Calculated properties

alpha-cristobalite SiO2 (101) surface carrying 4.9 × 10¹⁴ single silanols/cm², band of the wag of NH2 bonded to Hf (one mode per cell) at the reacting site after the step O-HfBr3* + NH3 → O-HfBr2(NH2)* + HBr (earlier: HfBr4 binds at O-H and loses Br as HBr), 1.6 nm² surface cell; DFT-PBEsol (remark: not checked against measurements; another conformer than in r2SCAN+rVV10; the product may have lower forms; less sure, as it couples to atoms that were held; rough, from few k-points); in-plane infrared intensity I_x + I_y per cell: 170 km/mol
alpha-Al2O3 (R-3c), Ge on Al's site next to Mg on Al's site, charge -1, spin 1/2, about C3 symmetry, nucleus: Mg with 6 O at 1.95 to 2.11 Å, part of the defect, 2.72 Å from the atom with the most spin; DFT-HSE06 (remark: this charge is never the stable one); ²⁵Mg quadrupolar coupling constant C_Q: 5.47 MHz; η: 0.00; atomic spin population (Voronoi partitioning): -0.001 electrons
NH2/NH-terminated β-Si3N4(10-10) (4.5 NH2 nm⁻², 4.5 NH nm⁻²), band of the antisymmetric C-H stretch of CH3 bonded to N (the 2nd highest in wavenumber of 3 such; 4 modes per cell) at the reacting site after the step N-H* + Hf(NMe2)4 → N-Hf(NMe2)3* + HNMe2, 1.3 nm² surface cell; DFT-PBEsol (remark: not checked against measurements; the product may have lower forms); IR intensity per cell with the field normal to the surface: 24 km/mol
bare monoclinic HfO2(-111), reaction SiH3* → SiH2* + H* (further dissociation; following SiH3(NiPr2) → SiH3* + NiPr2*; the grafted Si is bonded to one O of the surface), 1.31 nm² cell; r²SCAN+rVV10; change in the supercell dipole normal to the surface (positive outward), products adsorbed vs. before the step: -0.01 e Å
MgO (Fm-3m), Au migration by the interstitial mechanism, path: the lowest for long-range travel, charge +1; DFT-r2SCAN (remark: not checked against measurements); migration energy E_m at ΔV/V_0 = -1.5% (hydrostatic): 0.421 eV; migration energy E_m at ΔV/V_0 = +1.5% (hydrostatic): 0.408 eV; diffusion barrier with -2% equibiaxial strain applied in the (001) plane (most favourable orientation): 0.449 eV; diffusion barrier with +2% equibiaxial strain applied in the (001) plane (most favourable orientation): 0.636 eV; E_m under [110] uniaxial stress at -1% strain (most favourable orientation): 0.409 eV; E_m under [110] uniaxial stress at +1% strain (most favourable orientation): 0.520 eV
gaseous Sb(NMe2)3, name: tris(dimethylamido)antimony; binary-encounter-Bethe (BEB) theory on Hartree-Fock orbitals with an ωB97M-V threshold (remark: this method missed its lab check); maximum total EI cross section: 27.6 Å²
monoclinic zirconium(IV) oxide, Ge(Zr)–Ta(Zr) pair, charge 0, spin 1/2, about C1 symmetry, nucleus: Ta with 7 O at 1.96 to 2.25 Å, part of the defect, 3.89 Å from the atom with the most spin; PBEsol on HSE06 geometries (remark: this charge is never the stable one); atomic spin population (Voronoi partitioning): 0.011 electrons
the reaction RhCl(PF3)2* → Rh(PF3)2* + Cl* on Rh(111) precovered with 11.4 Al per nm², 1.57 nm² cell; harmonic transition-state theory on optB88-vdW//rev-vdW-DF2 (remark: the same calculation in rev-vdW-DF2 missed its lab check on clean surfaces' barriers; the surface itself rearranges; the layer rearranges into a lower form than its reference; an adsorbed state may be short-lived; it may split as it lands; counts from the reactant's rearranged layer; the top may be too high, as its layer is in a higher form than the reactant's; the search may have missed a lower arrangement of the layer; may be too fast, as any rise to the separated fragments isn't counted); log10(k_1/s⁻¹), forward step, T = 200 °C: 11.7; log10(k_1/s⁻¹), forward step, T = 300 °C: 11.8; log10(k_1/s⁻¹), forward step, T = 400 °C: 12.0
bare Ni(111), ordered monolayer of the phosphonic acid C10H6F17O3P (R-PO(OH)2 → RPO3H* + ½ H2, R = 1H,1H,2H,2H-perfluorodecyl), 2.75 molecules per nm², 1 per cell; rev-vdW-DF2 (remark: this kind of calculation missed its lab check; such changes were mostly too negative); work function change upon coating: -0.03 eV
clean Al(111), O atom (in C6O5W; bonded to C; one of 5 alike) of reacted W(CO)6 (split into C6O5W (on Al) and O (on Al)), coverage = 0.91/nm2; PBEsol ΔSCF on r²SCAN+rVV10 geometries (remark: its lab check passed, but had no case like this; other products may be lower); BE(O 1s) relative to the Fermi edge with single-line experimental calibration: 532.75 eV
C on O's site near the interface of amorphous HfO2 on amorphous In2O3, 6.4 Å into the amorphous In2O3 from interface 1; DFT-HSE06 (remark: one site in one model; shallow levels aren't counted; includes a wider rearrangement of the stack; a lower state of another sort isn't counted); stable charge state q for any E_F in the a-In2O3 gap: 6 e
clean (10-10) surface of GaN, C atom (bonded to 3 H and C; one of 2 alike) of intact adsorbed AlMe2(OiPr), coverage = 1.01/nm2; PBEsol ΔSCF on r²SCAN+rVV10 geometries (remark: its lab check passed, but had no case like this; at best metastable, as a reacted form is lower); C 1s binding energy (referenced to the vacuum level of the adsorbate-free surface, calibrated to one measured line): 289.49 eV
the reaction HCOOH* → HCO* + OH* on Mo(321) precovered with 6.3 Br per nm², 1.11 nm² cell; r²SCAN+rVV10//rev-vdW-DF2 (remark: the same calculation in rev-vdW-DF2 missed its lab check on clean surfaces' barriers); intrinsic activation energy of the surface step, from the adsorbed reactant: 0.23 eV; reverse reaction barrier with respect to separately adsorbed products: 1.86 eV; ΔΔE_TS (covered − clean, each vs. gas phase): 0.81 eV